| compound | symmetry | system | theory | remark | result | experiment |
|---|---|---|---|---|---|---|
| TiTa2Nb2N5 | C2/m | (100)-oriented surface, 3.5 Å film | DFT (PBEsol) | - | surface energy 1.9 J/m² | - |
| TiVSi4 | Amm2 | (010)-oriented surface, 5.2 Å film | PW91 | - | density of states within about 0.2 eV of the Fermi level 0.734 states/eV per atom | - |
| GST-124 | R-3m | Si_Sb center, 1 in 8 | DFT (PBEsol) | - | density of states within about 0.4 eV of the Fermi level 0.416 states/eV per atom | - |
| monoclinic cobalt monogermanide | - | (100)-oriented surface, 5.8 Å film | DFT (PBE) | - | work function 4.4 eV | - |
| ZrSnS2Se2 | P2/m | As_Se center, 1 in 8 | r²SCAN+D3(BJ) | - | density of states within about 0.4 eV of the Fermi level 0.173 states/eV per atom | - |
| aluminum orthovanadate | I-4m2 | - | DFT-LDA | - | volume 10 Å³ per atom | - |
| TaSiC2 | P63mc | Sb_Ta center, 25% Sb | DFT (PBEsol) | - | lattice constant a 3.230 Å; lattice constant c 11.74 Å; mean distance from the doped site to its 4 nearest neighbours 2.424 Å; change in volume per atom 8.748 % | - |
| CoFe | Pm-3m | (110)-oriented surface, 7.7 Å film | DFT (PBE) | doubtful | calculated band gap 0.0 eV | bulk CoFe (phase not stated): band gap 0 eV (metallic, no gap) |
| Co6Pd | C2/m | (100)-oriented surface, 3.9 Å film | DFT (PBEsol) | - | net magnetic moment 1.6 μB per atom | - |
| indium(II) telluride-I | - | (101)-oriented surface, 11.1 Å film | DFT-LDA | - | electron affinity 4.4 eV | - |
| dipalladium silicide | P-62m | (10-10)-oriented surface, 16.8 Å film | DFT (PBEsol) | - | mean distance to the nearest neighbour 2.427 Å; distance between the film's outermost nuclei 15.23 Å; shortest distance between two atoms 2.351 Å | - |
| α-cristobalite SiO2 | P41212 | Ge substituting for Si, 1 in 8 | DFT (PBE) | - | calculated widest gap near the Fermi level 5.004 eV; calculated gap between filled and empty levels 5.004 eV | undoped SiO2 (α-quartz, P3121): band gap 8.9 eV |